Calculated properties

hydroxyl-covered (0001) face of alpha-Al$_{2}$O$_{3}$ with 15.3 bridged OH groups/nm², band of the bend of OH bonded to two Al (the highest in wavenumber of 3 such; 6 modes per cell) at the reacting site before the step O-H* + HfCl4 → O-HfCl3* + HCl, 1.4 nm² cell / r²SCAN+rVV10 (remark: such values missed their lab check in r2SCAN+rVV10) / harmonic freq. (intensity-weighted avg.): 921 cm-1 / harmonic freq. (deuterated, H → D): 694 cm-1
4H-silicon carbide, fluorine at the carbon position (F$_\text{C}$), on the hexagonal site of C, net spin 1 μB at charge 0 and 0 μB at charge -1, in a metastable form at charge 0 / HISS (remark: such values missed their lab check) / vertical optical transition energy for electron ionization at q = -1: 0.95 eV / E$_{em}$ for hole capture at q = -1 (vertical, if radiative): 2.74 eV
Si(100)-(2×1) with one OH and one H coadsorbed on each dimer in a non-alternating arrangement along the row, C atom (in a molecule with no bond to the surface; bonded to H and 2 O) of intact adsorbed HCOOH, coverage 0.85 per nm² / r²SCAN ΔSCF on r²SCAN+rVV10 geometries (remark: not checked against measurements; at best metastable, as a reacted form is lower) / initial-state part of the C 1s shift (relative to C bonded to H and 2 O in gaseous HCOOH): 0.09 eV
gas-phase dissociation Hacac → CH3CCHC(O)CH3 + OH, parent molecule: acetylacetone (enol) / B2GP-PLYP-D3(BJ)//ωB97X-D3(BJ) (remark: not checked against measurements) / dissociation energy at 0 K: 5.11 eV
Ru(0001) clean surface, reaction Hf(NMe2)4 → Hf(NMe2)3* + NMe2* (dissociative adsorption), 1.01 nm² cell / RPBE//r²SCAN+rVV10 (remark: not checked against measurements) / E$_{ads}$ of the unreacted molecule (negative = bound): 0.36 eV / ΔE$_{rxn}$ from the separated reactants to the product: 0.92 eV / product energy referenced to the separated reactants, at the energetically preferred site found: 0.27 eV
CH3CH2CH3 adsorbed on Mo(111) / detailed balance with unit sticking on r²SCAN+rVV10//rev-vdW-DF2 (remark: the same calculation in rev-vdW-DF2 missed its lab check on binding energies) / log10 k$_{des}$(200 °C) in s⁻¹: 10.3 / log10 k$_{des}$(300 °C) in s⁻¹: 11.1 / log10 k$_{des}$(400 °C) in s⁻¹: 11.6
reactant-side complex (gas-phase protolysis, CuCl + CH$_{3}$OH → Cu(CH$_{3}$O) + HCl), singlet / ωB97X-D3(BJ) / interatomic distance R(Cu-Cl) for the bond cleaved during the reaction: 2.08 Å / copper-chlorine bond order from Mayer analysis for the bond that the reaction breaks: 0.96 / interatomic distance R(H-O) for the bond cleaved during the reaction: 0.96 Å / hydrogen-oxygen bond order from Mayer analysis for the bond that the reaction breaks: 0.95 / Cu-O internuclear distance for the bond formed in going from reactants to products: 1.96 Å / Mayer bond order (MBO) of the Cu–O bond created during the reaction: 0.35
otherwise H-terminated Ge(001)-(2×1), reaction Ge2H6(g) → GeH3* + GeH3* (dissociative adsorption; GeH3 goes to the Sn atom and GeH3 to the Ge atom) at the two atoms of one dimer (bare Ge and bare Sn), 2.56 nm² cell / HSE06-D3(BJ)//r²SCAN+rVV10 with a ωB97M-V cluster correction (remark: not checked against measurements; other bonds change too; the product isn't quite the equation's) / ΔE$_{rxn}$ from the separated reactants to the product: -0.59 eV